When wurtzite GaN with Ca on 12.5% of the cation sites and Zr on 12.5% of the cation sites (stress-free, one quasi-random Ga36Ca6Zr6N48 cell) is calculated with r²SCAN (remark: not checked against measurements), the lattice parameter a is 3.323 Å and the lattice constant c is 5.263 Å. We ran B2GP-PLYP-D3(BJ)//ωB97X-D3(BJ) on the gas-phase dissociative ionization e⁻ + SiCl(OEt) → Si(OEt) + Cl⁺ + 2 e⁻ (remark: not checked against measurements) and found that its 0 K thermochemical threshold energy is 17.48 eV. We ran scalar-relativistic Hartree-Fock on the Br + Zr system (two neutral atoms in free space) (lowest-energy spin-unrestricted solution found) (remark: unlike r2SCAN's) and found that its net number of unpaired electrons at 1.1 Å is 5, its net number of unpaired electrons at 1.2 Å is 5, its net number of unpaired electrons at 1.3 Å is 5 and its net number of unpaired electrons at 2.2 Å is 3. When a defect pair of a C dopant on a Si site and an O self-interstitial in alpha-quartz SiO2 (charge 0, C1 symmetry, local vibrational mode: the 2nd highest of 5, in a phonon gap) is calculated with RPBE at r²SCAN's lattice (remark: its lab check passed, but had no case like this), the ω_harm is 979 cm-1. When near-interface oxygen vacancy in a-HfO2/a-InGaZn4O7 (at a depth of 5.4 Å in amorphous HfO2 from interface 1, 3-fold coordinated by Hf) is calculated with HSE (remark: one site in one model; one charge is only metastable; this method missed its lab check), the E(+1/0) − EV, with EV of amorphous InGaZn4O7 is 3.52 eV, the CTL (+1/0) depth below the a-InGaZn4O7 CBM is -1.05 eV, the E(+1/0) − EV, with EV of amorphous HfO2 is 3.38 eV and the CTL (+1/0) depth below the a-HfO2 CBM is 2.17 eV. We ran GGA-PBEsol on one adsorbed Al atom at a B-type step (triangular, {111}-like step face) on Al(111) (remark: the same calculation in r2SCAN+rVV10 missed its lab check on metal adatoms) and found that its adsorption energy at the step foot, relative to the free atom (negative = bound) is -3.538 eV. When one CO molecule in organosilicate glass (SiCOH) with CH3/Si = 2/3 (Si27C18O45H54 model) (lowest-energy site in one cell, centered 3.08 Å from the nearest atom of the pristine glass, shortest contact O–H 2.95 Å) is calculated with rev-vdW-DF2 on r²SCAN+rVV10 geometries (remark: not checked against measurements; the glass is a bond-switching model), the gas insertion energy E_ins (w.r.t. the free gas, negative for binding) is -0.22 eV. When interstitial H in amorphous Ga-Zn oxide (Ga:Zn = 1:1) (162-atom sample no. 8) is calculated with r²SCAN + transition-state theory (remark: a learned potential made the glass; the activation energy is too high, to judge by measurements), the defect diffusivity at 100 °C in charge state +1, as log10(D in cm²/s) is -15.7, the defect diffusivity at 200 °C in charge state +1, as log10(D in cm²/s) is -12.8, the defect diffusivity at 300 °C in charge state +1, as log10(D in cm²/s) is -11.0 and the defect diffusivity at 400 °C in charge state +1, as log10(D in cm²/s) is -9.7. When interstitial O in a non-crystalline In-Ga-Zn mixed oxide (In:Ga:Zn = 3:1:1 by moles of metal) (EF at the CBM, referenced to ½O2) is calculated with HISS (remark: a learned potential made the glass; not checked against measurements, and a related check on crystals missed), the SD of E_form over sites (charge state 0) is 0.22 eV and the SD of E_form over sites (charge state -2) is 0.46 eV. We ran r²SCAN+rVV10 on rescaled rev-vdW-DF2 geometries on inward diffusion of H at the Ir(100) surface (1.7 H atoms/nm², from its most stable site on the surface to that up to 2.15 Å deep) (remark: the real surface reconstructs, unlike this one; not fully relaxed) and found that its zero-point-exclusive overall barrier height is 2.11 eV. We ran PBE0-D3(BJ) on gaseous AsH2Ph and found that its As-H bond distance, center to ligand is 1.520 Å, its As-C bond distance, center to ligand is 1.954 Å, its q(As) of the central atom, IAO is 0.21 e and its q_Bader(As), central atom is 0.85 e. When the second transition state in the aqueous cleavage of the Si-F bond of Si(OSiH3)(OH)2-F (a cluster model of fluorinated SiO2) by water (helped by HF) (3 further explicit waters, etchant at 1 mol/L, associative path; at this point: Si-F breaks and H transfer) is calculated with ωB97M-V/SMD//B3LYP-D4, the Wiberg index of the scissile Si–F bond to the leaving group is 0.23, the IAO-derived charge of the silicon center is 1.91 e and the IAO charge q(F) of the leaving atom is -0.62 e. We ran LAK on r²SCAN geometries on a Zn atom (bonded to 4 O; to 5 O without the defect; 3.53 Å from the defect) at interstitial H (charge -1; as a hydroxyl; nearest metals In at 2.6 Å, Zn at 2.6 Å, In at 2.7 Å, Zn at 2.7 Å and In at 2.8 Å) in amorphous In-Ga-Zn oxide (In:Ga:Zn = 5:1:6) (remark: such values missed their lab check; a learned potential made the glass; the structure isn't a minimum in HSE06; it may ionize in a larger cell; metals trap two of the electrons, and in HSE06 such forms are almost never as stable as charge +1) and found that its ⁶⁷Zn quadrupolar coupling constant C_Q is -21.6 MHz. We ran RPBE ΔSCF on r²SCAN+rVV10 geometries on a C atom (bonded to 3 H and Si; one of 3 alike) of intact adsorbed SiMe3(OMe) on bare W(110) (coverage 0.88 per nm²) (remark: its lab check passed, but had no case like this; the hole is probably overscreened in this small cell; a charge-transfer final state, so the main line may lie higher) and found that its binding energy Eb of the carbon 1s level with respect to the Fermi energy after calibration to one experimental line is 285.25 eV. We ran RPBE on rescaled r²SCAN geometries on an isolated [2-1-10] wire in vacuum, 0.63 nm in diameter, of Os (space group P63/mmc) (6-atom repeat unit) (remark: not checked against measurements) and found that its excess energy with respect to bulk at 0 K is 1.866 eV per atom and its energy relative to bulk, normalised to the nominal surface area (T = 0 K) is 3.27 J/m². We ran r²SCAN on an O atom (bonded to 3 In and 1 Ga; 2.71 Å from the defect) at an O vacancy holding one H (charge -1; as H on metal; the missing O was bonded to 3 In; nearest metals In at 1.7 Å, In at 1.9 Å, In at 2.4 Å, Ga at 3.4 Å and In at 3.4 Å) in amorphous indium-gallium oxide (1:1 In:Ga) (remark: such values missed their lab check; a learned potential made the glass; metals trap two of the electrons, and in HSE06 such forms are almost never as stable as charge +1) and found that its C_Q (e²qQ/h) of ¹⁷O is -2.53 MHz and its electric-field-gradient (EFG) asymmetry η is 0.66.